Computed values

Compound, Case, Method, Remark, Result
a 4-atom Sb cluster on bare MgO(100), lowest flat-lying form, r²SCAN+rVV10, -, shortest Sb-Sb distance within the cluster 2.79 Å; shortest distance to a surface O atom 2.32 Å; net Bader charge on the cluster -0.28 e; net Hirshfeld spin moment on the cluster 0.0 μB; adhesion energy against the free cluster frozen in this shape (positive if bound) 1.22 eV
supported Sb_4 cluster on bare TiC(100), energetically best arrangement flat on the substrate, r²SCAN+rVV10, -, shortest Sb-Sb distance within the cluster 2.91 Å; shortest distance to a surface C atom 2.14 Å; net Bader charge on the cluster 0.55 e; net Hirshfeld spin moment on the cluster 0.0 μB; adhesion energy against the free cluster frozen in this shape (positive if bound) 8.83 eV
supported Sb_4 cluster on bare TaC(100), most stable isomer not lying flat on the surface, r²SCAN+rVV10, -, shortest Sb-Sb distance within the cluster 2.82 Å; shortest distance to a surface C atom 2.22 Å; net Bader charge on the cluster -0.44 e; net Hirshfeld spin moment on the cluster 0.0 μB; adhesion energy against the free cluster frozen in this shape (positive if bound) 5.34 eV
supported Sb_4 cluster on bare RuAl(110), energetically best arrangement flat on the substrate, DFT-PBEsol, -, shortest Sb-Sb distance within the cluster 3.21 Å; shortest distance to a surface Ru atom 2.60 Å; net Bader charge on the cluster 0.00 e; net Hirshfeld spin moment on the cluster 0.0 μB; adhesion energy against the free cluster frozen in this shape (positive if bound) 12.60 eV
"a 6-atom Sb cluster on W(110), with half a layer of O in threefold hollows (2×1)", lowest flat-lying form, r²SCAN+rVV10, the flat form isn't level, shortest Sb-Sb distance within the cluster 2.87 Å; shortest distance to a surface O atom 2.13 Å; net Bader charge on the cluster 0.25 e; net Hirshfeld spin moment on the cluster 0.0 μB; adhesion energy against the free cluster frozen in this shape (positive if bound) 11.08 eV